First-principles data

PBEsol ΔSCF on r2SCAN+rVV10 geometries run on α-cristobalite SiO2(101) with 4.9 single silanols per nm², C atom (in C8H12HfNO2; bonded to 3 H and N; one of 2 alike) of the adsorbed product of the step O-Hf(C5H5)(NMe2)2* + HCOOH → O-Hf(C5H5)(NMe2)(O2CH)* + HNMe2 (earlier: HfCp(NMe2)3 binds at O-H and loses NMe2 as HNMe2), coverage 0.61 per nm² (remark: its lab check passed, but had no case like this; the product may have lower forms) finished: C 1s binding energy (referenced to the vacuum level of the adsorbate-free surface, calibrated to one measured line) = 290.85 eV
r2SCAN ΔSCF on r2SCAN+rVV10 geometries run on Si(100)-(2×1), with one H on each dimer atom, C atom (in C9H24HfN3; bonded to 2 H, N and C; one of 3 alike) of the adsorbed product of the step Si-H* + Hf(NEtMe)4 → Si-Hf(NEtMe)3* + HNEtMe, coverage 0.85 per nm² (remark: its lab check passed, but had no case like this; the product may have lower forms) finished: C 1s binding energy (referenced to the vacuum level of the adsorbate-free surface, calibrated to one measured line) = 290.80 eV